Calculated properties

Gd6MnSi2S14 (P3) / r²SCAN / electric field gradient V_zz at Mn -0.16 ×10²¹ V/m² / electric field gradient asymmetry η at the manganese nucleus 0.00 / Mn quadrupolar coupling constant C_Q (absolute value) 1.27 MHz / frequency of the uppermost Mn NQR line 0.382 MHz
Sc5PdAu4 (P4/mmm) / r²SCAN / theoretical band gap with SOC 0.00 eV
SrAg2P2 (I4/mmm) / r²SCAN / interband contribution to ε_2 at 0.5 eV 11 / interband contribution to ε_2 at 0.75 eV 10 / interband contribution to ε_2 at 1 eV 10 / interband contribution to ε_2 at 1.25 eV 9.5 / interband contribution to ε_2 at 1.5 eV 9.2 / interband contribution to ε_2 at 2 eV 11
C12H19N3O2 (P-1) / r2SCAN+rVV10 / bulk-to-shear modulus ratio 1.67 / longitudinal sound velocity v_L 4.01 km/s / transverse wave speed c_T 2.31 km/s / average sound velocity 2.57 km/s / T_Debye 381 K / κ_min 1.2 W/(m·K)
NaSrCoH6 (F-43m) / r²SCAN / formation energy per atom -0.48 eV atom⁻¹
TaNi15Ge4 (P4/mmm) / r²SCAN / Ta 5d orbital occupancy per atom 4.1 / occupied Ta 5d band center relative to the Fermi level -3.97 eV / Ni 3d orbital occupancy per atom 8.9 / occupied Ni 3d band center relative to the Fermi level -2.22 eV / Ge 4s orbital occupancy per atom 1.5 / occupied Ge 4s band center relative to the Fermi level -9.98 eV
Li4GaOsO6 (C2) / r²SCAN / mean Bader effective charge Q_B of Li 0.90 e / mean Bader effective charge Q_B of Ga 1.96 e / mean Bader effective charge Q_B of Os 2.28 e / mean Bader effective charge Q_B of O -1.31 e
Li2Co(CO3)2 (P2_1/c) / r2SCAN+U / theoretical direct band gap 3.68 eV